First-principles data

According to harmonic transition-state theory on RPBE//rev-vdW-DF2, the reaction Ru(CH2CHCH2)* + O* → Ru(CH2CHCH)* + OH* on Ru(0001) has a log10 of the forward rate constant in site⁻¹ s⁻¹ at 200 °C and unit coverages of -5.3, a log10 of the forward rate constant in site⁻¹ s⁻¹ at 300 °C and unit coverages of -2.2, a log10 of the forward rate constant in site⁻¹ s⁻¹ at 400 °C and unit coverages of 0.0 and a log10 of the reverse rate constant in s⁻¹ at 300 °C, per site at unit coverages of 5.8. According to harmonic transition-state theory on optB88-vdW//rev-vdW-DF2, the reaction acac* → CH3CCHC(CH3)O* + O* on Al/Rh-terminated RhAl(110) (acac: acetylacetonate) (remark: the same calculation in rev-vdW-DF2 missed its lab check on barriers) has a log10(k1/s⁻¹), forward step, T = 200 °C of 9.9, a log10(k1/s⁻¹), forward step, T = 300 °C of 10.4, a log10(k1/s⁻¹), forward step, T = 400 °C of 10.7 and a log10 of the reverse rate constant in s⁻¹ at 300 °C, per site at unit coverages of 7.7. According to harmonic transition-state theory on r2SCAN+rVV10//rev-vdW-DF2, the reaction SiFCH3* → CH3* + SiF* on W(110) (remark: the same calculation in rev-vdW-DF2 missed its lab check on barriers) has a log10(k1/s⁻¹), forward step, T = 200 °C of 9.3, a log10(k1/s⁻¹), forward step, T = 300 °C of 9.9, a log10(k1/s⁻¹), forward step, T = 400 °C of 10.3 and a log10 of the reverse rate constant in s⁻¹ at 300 °C, per site at unit coverages of 1.5. According to harmonic transition-state theory on RPBE//rev-vdW-DF2, the reaction BOC(CF3)(CHC(CF3)(O))* → hfac* + B* on Ir(211) (hfac: hexafluoroacetylacetonate) has a log10(k1/s⁻¹), forward step, T = 200 °C of 2.4, a log10(k1/s⁻¹), forward step, T = 300 °C of 4.3, a log10(k1/s⁻¹), forward step, T = 400 °C of 5.6 and a log10 of the reverse rate constant in s⁻¹ at 300 °C, per site at unit coverages of 3.0. According to harmonic transition-state theory on RPBE//rev-vdW-DF2, the surface reaction HCOOH(ads) + O(ads) → HCOO(ads) + OH(ads) on Mo(110) bearing 10.7 preadsorbed O per nm² (1.12 nm² surface supercell) (remark: the layer rearranges into a lower form than its reference; the layer has a lower arrangement that the search missed) has a log10 of the forward rate constant in site⁻¹ s⁻¹ at 200 °C and unit coverages of 11.4, a log10 of the forward rate constant in site⁻¹ s⁻¹ at 300 °C and unit coverages of 11.7 and a log10 of the forward rate constant in site⁻¹ s⁻¹ at 400 °C and unit coverages of 12.0. According to harmonic transition-state theory on r2SCAN+rVV10//rev-vdW-DF2, the splitting of CH2NH* into CH2* and NH* on the tetragonal MoSi2(112) surface with silicon as the outermost layer (remark: the same calculation in rev-vdW-DF2 missed its lab check on barriers; the surface itself rearranges) has a log10(k1/s⁻¹), forward step, T = 200 °C of -1.9, a log10(k1/s⁻¹), forward step, T = 300 °C of 0.8, a log10(k1/s⁻¹), forward step, T = 400 °C of 2.7, a log10 of the reverse rate constant in s⁻¹ at 300 °C, per site at unit coverages of -5.6 and a log10 of the reactive uptake coefficient per gas-surface collision at T = 300 °C of -0.3. At the harmonic transition-state theory on rev-vdW-DF2 level, the reaction Rh(EtCp)(cod)* → Rh(cod)* + (EtCp)* on Rh(211) (cod: 1,5-cyclooctadiene) (remark: this method missed its lab check on barriers; the barrier may be far too high, as the path may not begin at the reactant's lowest pose) shows a log10(k1/s⁻¹), forward step, T = 200 °C of 8.8, a log10(k1/s⁻¹), forward step, T = 300 °C of 9.6, a log10(k1/s⁻¹), forward step, T = 400 °C of 10.1, a log10 of the reverse rate constant in s⁻¹ at 300 °C, per site at unit coverages of -5.8 and a log10 of the reactive uptake coefficient per gas-surface collision at T = 300 °C of 0.0. At the harmonic transition-state theory on RPBE//rev-vdW-DF2 level, Hf(NH2)(HI)I2(ads) → Hf(NH2)I2(ads) + HI(ads) on mixed-terminated (Hf/N) HfN(100) (remark: the program warned about an electronic state; freeing the products takes more than this barrier; a reactant or product has no intact minimum) shows a log10(k1/s⁻¹), forward step, T = 200 °C of 9.9, a log10(k1/s⁻¹), forward step, T = 300 °C of 10.3 and a log10(k1/s⁻¹), forward step, T = 400 °C of 10.6. At the harmonic transition-state theory on optB88-vdW//rev-vdW-DF2 level, the reaction AlH2* + CuI* → AlH2I* + Cu* on the Al-terminated θ-CuAl2(001) surface (remark: the same calculation in rev-vdW-DF2 missed its lab check on barriers; the surface itself rearranges) shows a log10 of the forward rate constant in site⁻¹ s⁻¹ at 200 °C and unit coverages of 7.1, a log10 of the forward rate constant in site⁻¹ s⁻¹ at 300 °C and unit coverages of 8.0, a log10 of the forward rate constant in site⁻¹ s⁻¹ at 400 °C and unit coverages of 8.6 and a log10 of the reverse rate constant in s⁻¹ at 300 °C, per site at unit coverages of 10.5. According to harmonic transition-state theory on r2SCAN+rVV10//rev-vdW-DF2, the SiClF3* → SiF3* + Cl* step on the Si-terminated IrSi(011) slab (axes b < a < c) (remark: the same calculation in rev-vdW-DF2 missed its lab check on barriers) has a log10(k1/s⁻¹), forward step, T = 200 °C of 6.4, a log10(k1/s⁻¹), forward step, T = 300 °C of 7.3, a log10(k1/s⁻¹), forward step, T = 400 °C of 8.0, a log10 of the reverse rate constant in s⁻¹ at 300 °C, per site at unit coverages of -7.3 and a log10 of the reactive uptake coefficient per gas-surface collision at T = 300 °C of -5.2. At the harmonic transition-state theory on r2SCAN+rVV10//rev-vdW-DF2 level, CHCC(ads) → CH(ads) + C2(ads) on Ni(111) (remark: the same calculation in rev-vdW-DF2 missed its lab check on barriers) shows a log10(k1/s⁻¹), forward step, T = 200 °C of 0.6, a log10(k1/s⁻¹), forward step, T = 300 °C of 2.8, a log10(k1/s⁻¹), forward step, T = 400 °C of 4.3 and a log10 of the reverse rate constant in s⁻¹ at 300 °C, per site at unit coverages of 4.3. According to harmonic transition-state theory on r2SCAN+rVV10//rev-vdW-DF2, SiBr3* → SiBr2* + Br* on the Si-terminated C54-TiSi2(111) surface (remark: the same calculation in rev-vdW-DF2 missed its lab check on barriers) has a log10(k1/s⁻¹), forward step, T = 200 °C of 11.1, a log10(k1/s⁻¹), forward step, T = 300 °C of 11.4, a log10(k1/s⁻¹), forward step, T = 400 °C of 11.5 and a log10 of the reverse rate constant in s⁻¹ at 300 °C, per site at unit coverages of 10.4. According to harmonic transition-state theory on rev-vdW-DF2, the reaction Al(N(CH3)2)2(EtCp)* → Al(N(CH3)2)(EtCp)* + N(CH3)2* on Al-terminated RuAl(100) (remark: this method missed its lab check on barriers) has a log10(k1/s⁻¹), forward step, T = 200 °C of 4.2, a log10(k1/s⁻¹), forward step, T = 300 °C of 5.8, a log10(k1/s⁻¹), forward step, T = 400 °C of 7.0, a log10 of the reverse rate constant in s⁻¹ at 300 °C, per site at unit coverages of 9.6 and a log10 of the reactive uptake coefficient per gas-surface collision at T = 300 °C of 0.0. At the harmonic transition-state theory on optB88-vdW//rev-vdW-DF2 level, the reaction chd* → cyclo[CH2CHCHCHCHCH]* + H* on Si-terminated Mo5Si3(110) (chd: 1,3-cyclohexadiene) (remark: the same calculation in rev-vdW-DF2 missed its lab check on barriers; the barrier may be too low, as DFT didn't follow the whole path) shows a log10(k1/s⁻¹), forward step, T = 200 °C of 4.4, a log10(k1/s⁻¹), forward step, T = 300 °C of 6.0, a log10(k1/s⁻¹), forward step, T = 400 °C of 7.1, a log10 of the reverse rate constant in s⁻¹ at 300 °C, per site at unit coverages of 6.5 and a log10 of the reactive uptake coefficient per gas-surface collision at T = 300 °C of 0.0. At the harmonic transition-state theory on RPBE//rev-vdW-DF2 level, the reaction Ta(HBr)NBr3* → TaNBr3* + HBr* on N-terminated ε-TaN(10-11) (remark: the saddle has no imaginary mode on a rigid slab) shows a log10(k1/s⁻¹), forward step, T = 200 °C of 8.5, a log10(k1/s⁻¹), forward step, T = 300 °C of 9.3, a log10(k1/s⁻¹), forward step, T = 400 °C of 9.9 and a log10 of the reverse rate constant in s⁻¹ at 300 °C, per site at unit coverages of -0.3. At the harmonic transition-state theory on RPBE//rev-vdW-DF2 level, scission of surface-bound CCC into surface-bound C2 and a carbon adatom on the Al/Ni termination of NiAl(110) shows a log10(k1/s⁻¹), forward step, T = 200 °C of 0.6, a log10(k1/s⁻¹), forward step, T = 300 °C of 2.8, a log10(k1/s⁻¹), forward step, T = 400 °C of 4.3 and a log10 of the reverse rate constant in s⁻¹ at 300 °C, per site at unit coverages of 0.2.